First-principles data

At the DD-PBE0 on HSE06 geometries level, an interstitial titanium atom (Ti_i) in diamond-cubic germanium in Fd-3m (at the measured lattice, charge +1, spin 3/2, about Td symmetry, nucleus: Ge with 4 Ge at 2.43 to 2.45 Å, 5.0 Å from the atom with the most spin, mean of 4 alike) (remark: the isotropic part lacks core polarization) shows an a_iso(⁷³Ge) of -6.76 MHz and a ⁷³Ge anisotropic hf coupling A_aniso (A∥ = A_iso + 2A_aniso) of 0.01 MHz.
At the PBEsol on HSE06 geometries level, sulfur replacing silicon (SSi) in zinc-blende Si0.5Ge0.5 (an ordered alloy, charge +1, spin 1/2, about Td symmetry, nucleus: Ge with 4 Si at 2.39 to 2.40 Å, 3.93 Å from the atom with the most spin, mean of 12 alike) (remark: the isotropic part lacks core polarization) shows an a_iso(⁷³Ge) of -1.59 MHz and a ⁷³Ge anisotropic hf coupling A_aniso (A∥ = A_iso + 2A_aniso) of -0.09 MHz.
At the PBEsol on HSE06 geometries level, the yttrium-aluminum pair (YGe–AlGe) in α-quartz germanium dioxide in P3_121 (charge -1, spin 1/2, about C1 symmetry, nucleus: Ge with 4 O at 1.72 to 1.75 Å, 3.09 Å from the atom with the most spin) (remark: the isotropic part lacks core polarization) shows an a_iso(⁷³Ge) of 0.65 MHz and a ⁷³Ge anisotropic hf coupling A_aniso (A∥ = A_iso + 2A_aniso) of -0.11 MHz.